Simulation summary

When orthorhombic cobalt aluminum vanadium oxide Co<sub>2</sub>Al<sub>3</sub>V<sub>5</sub>O<sub>20</sub> (#63) (element: Li) is calculated with r2SCAN, the mean voltage of filling it with Li is 3.04 V and the capacity on filling it with Li is 34 mAh/g.